Calculated properties

## gaseous TaO(NH2)3, name: triamidooxotantalum
PBE0-D3(BJ)//ωB97X-D3(BJ) results
remark: not checked against measurements
ionisation energy (vertical): 8.78 eV
adiabatic ionization energy: 8.79 eV

## amorphous In-Ga-Zn oxide (In:Ga:Zn = 3:1:1), Ga atom (bonded to 4 O at 1.84 to 1.90 Å), defect-free, quenched sample 2
LAK on r²SCAN geometries results
remark: such values missed their lab check; a learned potential made the glass
⁷¹Ga quadrupolar coupling constant C_Q: -13.7 MHz

## clean monoclinic HfO2(-111) surface, surface Hf atom (bonded to 6 O, and to Cl of the adsorbate; 0.9 Å below the adsorbate-free surface's top heavy atom) beside the adsorbed product of the step SiMe3Cl → SiMe3* + Cl*, coverage 0.76 × 10¹⁴ cm⁻²
HSE06 ΔSCF on r²SCAN+rVV10 geometries results
remark: its lab check passed, but had no case like this; the product may have lower forms; less sure for a transition metal in a compound
Hf 4f7/2 BE shift from the substrate signal: 0.19 eV

## layered Al-doped Pca2₁ HfO2, Al on 12.5% of cation sites filling adjacent cation planes ⊥ b in turn, with compensating vacancies on 3.12% of O sites, polarization flipped uniformly in a stress-free Hf28Al4O62 cell, Pbcm route with oxygen moving to the other side of the cation planes
DFT-LDA results
remark: the same calculation in r2SCAN+rVV10 missed its lab check; real films switch at far lower fields
forward intrinsic coercive field (maximum-slope estimate from the switching path): 17.7 MV/cm
E_c (intrinsic, max. path slope, backward): 29.0 MV/cm

## adsorbed cyclo-C(CH3)CH2CH2CH2CH on the (111) surface of iridium
rev-vdW-DF2 results
remark: this method missed its lab check
adsorption energy ΔE_ads (exothermic negative): -1.43 eV
formation energy relative to CH4(g) and H2(g): 3.82 eV

## bare TiN(100) surface, Si atom (bonded to O and 3 C) of intact adsorbed SiMe3(OEt), coverage 0.86 × 10¹⁴ cm⁻²
RPBE ΔSCF on r²SCAN+rVV10 geometries results
remark: not checked against measurements; the hole is probably overscreened in this small cell
core-level Si 2p3/2 binding-energy shift (relative to Si bonded to O and 3 C in gaseous SiMe3(OEt), after adding the adsorbate-free surface's work function): -0.81 eV

## Ge(111):H, reaction SiH2Cl2(g) + H* → SiHCl2* + H2(g) (exchange with a surface group; the two bonds swap partners) at a surface Ge atom, A = 1.25 nm² per surface cell
HSE06-D3(BJ)//r²SCAN+rVV10 results
remark: not checked against measurements
E_ads before reaction (negative = bound): -0.35 eV
ΔE_rxn from the separated reactants to the separated products: -0.57 eV
reaction energy from separated reactants to adsorbed products, before desorption: -0.63 eV
desorption energy of the gas-phase product: 0.06 eV

## tetragonal Al3Ti (#139), Co-for-Ti substitution, D0₂₂ phase
r2SCAN meta-GGA results
remark: it's magnetic in only some functionals
defect relaxation volume (256-site supercell): -7.5 Å³
minimum interatomic distance between the defect atom and Al: 2.63 Å
Bader charge of the Co defect atom: -1.00 e
Co defect site moment along the supercell's total magnetic moment: 1.27 Bohr magnetons